Calculations on the aqueous cleavage of the Si-B bond of SiH2(OH)-BH3⁻ (a cluster model of boron-doped silicon) by water (helped by NH3) (3 further explicit waters, etchant at 1 mol/L, direct path with no adduct) with r2SCAN-D4/SMD//B3LYP-D4 (remark: this method missed its lab check) yield a Gibbs free energy of the reactant complex relative to the separated reactants at 25 °C of 18.0 kJ/mol, a Gibbs energy of the first transition state relative to the separated reactants, 2 H transfers, 25 °C of 120.3 kJ/mol, a ΔG(INT) vs. separated reactants (bond intact, 25 °C) of 43.5 kJ/mol, a Gibbs energy of the second transition state relative to the separated reactants (Si-O forms, Si-B breaks and 2 H transfers, 25 °C) of 54.1 kJ/mol and a free energy of the product complex with respect to the isolated reactants at 25 °C of -80.2 kJ/mol.